We ran r²SCAN on NdPdGa (space group Pnma) and found that its average volume per atom is 20.9 A^3/atom.